Simulation summary

Compound  Symmetry  Method  Unit-cell edge length a [Å]  c-axis length [Å]  Density [g/cm³]  Average nearest-neighbor distance [Å]  Minimum interatomic distance [Å]
rhombohedral Ga2InRhSc4  R-3m  r2SCAN  4.773  23.23  5.837  2.800  2.718